First-principles data

Ni5LaSi2 (Immm) by Meep, on r²SCAN → WGP ER (λ = 248 nm) 26.3 dB, wire-grid polarizer transmittance at 248 nm 44 %
Mo4SrBa3O16 (P1) by strained cells' levels (r²SCAN, without spin-orbit coupling) → electron deformation potential 0.8 eV
Mo3N2 (C2/m) by rev-vdW-DF2 → V/N 11 Å³/atom
double perovskite TaInCa2O6(11-1) by DFT-r2SCAN → surface energy 1.4 J m-2
tungsten(IV) telluride (WTe2) (R3m) by HSE06+D3 → calculated energy band gap 1.1 eV; vs observed: WTe2 (1T', 6-layer polytype): band gap = 0.06 eV (quantum spin Hall monolayer on bilayer graphene/6H-SiC, scanning tunneling spectroscopy)
magnesium orthotellurate (Mg3TeO6) (R-3) by r²SCAN with the gap of HSE06, with independent particles → imaginary refractive index k of the film at 365 nm 0.00, refractive index n of the film at 365 nm 1.80
In5Hg4Te (C2/m) by r²SCAN+rVV10, for the best-conducting or the mean polarisation → ħω_p of the lowest plasmon (most conductive polarisation or polarisation average) 11.04 eV
Cr2MnNiY4O12 (P-1), temperature: 300 by Boltzmann equation in r²SCAN (remark: without scattering by spins) → Tr(κL)/3 (r2SCAN, T = 300 K) 8.24 W m⁻¹ K⁻¹, smallest principal value of the lattice thermal conductivity tensor at 300 K from the Boltzmann transport equation with r²SCAN 7.90 W m⁻¹ K⁻¹, lattice thermal conductivity anisotropy ratio κ_max/κ_min at 300 K (BTE, r2SCAN) 1.10
Na3AlP2 (Ibam), bands: r2scan, direction: fastest, kelvin: 300, field: 100, length: 50 by Monte Carlo on r²SCAN's valleys (remark: with couplings borrowed from higher states) → peak electron drift velocity 0.92 10⁷ cm/s, E-field to attain 90% of max. electron velocity 190 kV/cm, (v_peak − vd(2E_peak))/v_peak for electrons 18 %, v_drift (electrons, F = 100 kV/cm) 0.50 10⁷ cm/s, average energy per electron in an electric field of 100 kV/cm 0.056 eV, transient electron drift velocity averaged over the initial 50 nm at 100 kV/cm 0.48 10⁷ cm/s
Rb2Te2 (P-62m) by r²SCAN+rVV10 → magnetic moment 0.0 μB/atom
BaTiSe3 (P63/mmc) by r²SCAN+rVV10 → magnetic moment 0.0 μB/atom
GaY4S3 (I4/mmm) by DFT-r2SCAN → electron–phonon coupling constant times mean square phonon energy (r2SCAN, including any spin–orbit correction) 107 meV², Allen-Dynes logarithmic average frequency ωln (r2SCAN, any SOC correction included) 20.0 meV